At the PBEsol level, BaSnS2 (P21/m) shows a mean distance between the barium site and the 6 closest atoms of 3.111 Å.
At the r2SCAN level, Ba5MgS6 (C2/m) shows a mean distance between the barium site and the 6 closest atoms of 3.179 Å.
At the PBEsol level, Ba2CaSnTe4 (P2/m) shows a mean distance between the barium site and the 6 closest atoms of 3.429 Å.
At the r2SCAN level, Ba2Nb2O7 (C2/m) shows a mean distance between the barium site and the 6 closest atoms of 2.679 Å.
At the r2SCAN level, BaBi2O4 (C2/m) shows a mean distance between the barium site and the 6 closest atoms of 2.681 Å.
At the r2SCAN level, BaAl2ZrO6 (P-3m1) (remark: doubtful) shows a mean distance between the barium site and the 6 closest atoms of 2.592 Å.
At the r2SCAN level, Ba2O5I (C2) (on the lattice of Sr2O5I) shows a mean distance between the barium site and the 6 closest atoms of 2.584 Å.
According to HSE06, BaP4 (P21/c) has a mean distance between the barium site and the 6 closest atoms of 3.309 Å.